- vanadium phosphorus triselenide (VPSe3) [#148]: r2SCAN linear response, Monte Carlo Néel temperature by linear response 265 K
- chromium monoxide (CrO) [#131], transition: Néel: r2SCAN linear response, Monte Carlo Néel temperature by linear response 367 K
- rock-salt manganese(II) selenide, transition: Néel: r2SCAN linear response, Monte Carlo Néel temperature by linear response 129 K; vs experimental value: Néel temperature = 160 K (lower of two listed transition temperatures)
- K2CoPdF6 [#123]: r2SCAN linear response, Monte Carlo Néel temperature by linear response 546 K